First-principles data

compound	case	theory	remark	E<sub>form</sub> [eV]
Ge<sub>2</sub>PtS<sub>2</sub>Te<sub>2</sub>	neutral point defect V<sub>Pt</sub> in a sheet, supercell size: 35 atoms, reference: pure elements	MACE-MPA-0 (machine-learned potential)	doubtful: it relaxed to a cell whose proportions differ from the given one's by over 8%	1.38